Simulation summary

| compound | space group | case | functional | result |
|---|---|---|---|---|
| MgZn7S4Se4 | P3m1 | neutral S monovacancy (site 1 of 4), 48-atom host supercell | r2SCAN | average outward displacement of the defect's nearest neighbors -0.277 Å; max. displacement of host atoms 0.730 Å |
| Nb14WFe | P4/mmm | neutral Fe-on-Nb antisite (site 2 of 5), 32-atom cell | r2SCAN | density of states within about 0.4 eV of the Fermi energy 1.002 states/eV per atom |
| Sr2CuO2Br | R-3m | (11-20) surface plane, 4.0-Å-thick slab | SG4 | theoretical band gap 1.6 eV |
| Ga4Al2AsSb5 | P3m1 | Te at the Sb position (site 3 of 5), site fraction 1/20 | r2SCAN | a-axis length 4.312 Å; lattice parameter c 21.07 Å; mean distance between the dopant and its 4 nearest neighbours 2.761 Å; per-atom volume change ΔV/V0 0.745 % |
| Fe4Ge | - | (110) slab, approximately 9 Å thick, with Mo on the outermost Fe sites | PBEsol | theoretical band gap 0.0 eV |
| Hf3Rh2PdAl3 | P-62m | (10-10) surface, 6.2 Å film | HSE06 | work function φ 4.0 eV |
| Rb4AuBr2Cl | P2/m | - | LDA | cell volume per atom 36 Å^3/atom |
| Y2SnN | R-3m | (11-20) surface plane, 3.5-Å-thick slab | r2SCAN | γ_surf 0.9 J/m² |
| Ti4AuZn | P4/mmm | - | PBEsol | ΔEf -0.3 eV atom⁻¹ |
| ZnSb2 | P21/c | (001) surface plane, 8.6-Å-thick slab | HSE06 | γ_surf 0.4 J/m² |
| Y4NbN5 | I4 | - | PET-OMat-S (machine-learned potential) | bulk modulus B 174 GPa |
| YCuO3 | Pbcm | Zn at the Cu position, site fraction 1/8 | DD-r2SCANH | theoretical largest energy gap near the Fermi level 1.715 eV; theoretical HOMO-LUMO gap 1.715 eV; total magnetization of the cell 1 Bohr magnetons; largest local magnetic moment (spin contribution) 0.245 Bohr magnetons |